Simulation summary

niobium germanide (NbGe2) (No. 63) was studied in DFT-r2SCAN, where its E_form equals -0.18 eV atom⁻¹. As measured, NbGe2 (P6222) has a formation enthalpy of -20.8 kcal/mol (298 K).

titanium tin oxide (Ti3Sn2O10) (No. 35) was studied in DFT-HSE06, where its E_form equals -2.55 eV atom⁻¹.

Within DFT-r2SCAN, MnNi4Be3 intermetallic (No. 123) is found to have an E_form of -0.41 eV atom⁻¹.

Within DFT-r2SCAN, cobalt ruthenium boride (Co3RuB5) (No. 8) is found to have an E_form of -0.05 eV atom⁻¹.